Computed values

Within DD-r2SCANH, Hf3TiO8 (Cmmm) is found to have a theoretical electronic band gap of 3.58 eV.
Pb2TiRuO6 (P4/mmm, #123) was studied in r²SCAN, where its theoretical electronic band gap equals 0.00 eV.
C9H5N (P-1, #2) ((001) in-plane biaxial strain of -1.5%) was studied in non-SCC DFTB+LJ (tight binding), where its theoretical electronic band gap equals 3.93 eV.
PtZn2Ge (P63/mmc, #194) ((0001) in-plane biaxial strain of +3%) was studied in r²SCAN, where its theoretical electronic band gap equals 0.00 eV.
Within HSE, Al2P2SnO8 (P-3, #147) is found to have a theoretical electronic band gap of 0.00 eV.
Au2MgSiS3Se (Cm) was studied in HSE, where its theoretical electronic band gap equals 1.95 eV.
Within HSE06@PBE, spinel Zr3N4 is found to have a theoretical electronic band gap of 1.79 eV. Experiment gives Zr3N4 (cubic (c-Zr3N4), I-43d) a band gap of 1.6 eV.
C4HN5 (P21/c, #14) (+1.5% axial strain in the [100] direction) was studied in evGW0@r2SCAN, where its theoretical electronic band gap equals 7.25 eV.
Ti4IrRh3As4 (P-43m, #215) (in the Hf4IrRh3As4 lattice) was studied in HSE, where its theoretical electronic band gap equals 1.47 eV.
Within HSE, YScZn6 (P4/mmm) is found to have a theoretical electronic band gap of 0.00 eV.
Within HSE, Sc4Ge2N (I4/mmm, #139) is found to have a theoretical electronic band gap of 0.00 eV.
Ge2Te5 (C2/m) was studied in M11 (remark: doubtful), where its theoretical electronic band gap equals 3.77 eV.
Sc3RhCo2 (I4/mmm, #139) (P = 3 GPa) was studied in GGA-PBEsol, where its theoretical electronic band gap equals 0.00 eV.
CuAg3Zn2Si2S8 (P1, #1) (-1% axial strain in the [010] direction) was studied in HSE, where its theoretical electronic band gap equals 2.57 eV.
Within GGA-PBEsol, B2AsP (P-4m2, #115) is found to have a theoretical electronic band gap of 0.70 eV.
Within WC, YFeGa (P4/nmm, #129) ((110) in-plane biaxial strain of +2%) is found to have a theoretical electronic band gap of 0.00 eV.
GaNbO4 (C2/m) (+0.75% uniaxial strain along [100]) was studied in DFT-LDA, where its theoretical electronic band gap equals 3.60 eV.
HfRuGa2 (Cmcm, #63) (in the HfCoGa2 lattice) was studied in GGA-PBEsol, where its theoretical electronic band gap equals 0.00 eV.
Within B3PW91, Mg2CdZn2O5 (I-4m2) is found to have a theoretical electronic band gap of 3.01 eV.
Within GW (G0W0@r2SCAN), C14H16Cl2N2O6 (P-1, #2) (P = 1.5 GPa) is found to have a theoretical electronic band gap of 3.95 eV.
FePt2Zn (Pmmm) (spins up-up-down) was studied in DFT-LDA, where its theoretical electronic band gap equals 0.00 eV.
Within HSE06+D3, C10H5ClSe3 (P-1, #2) is found to have a theoretical electronic band gap of 1.57 eV.
CaNbB4 (P6/mmm, #191) was studied in PBEsol+DMFT, where its theoretical electronic band gap equals 0.00 eV.
Pt3NiS8 (R-3m) (+2.4% biaxial strain in the (10-10) plane, other dimensions held) was studied in DFT-LDA, where its theoretical electronic band gap equals 0.25 eV.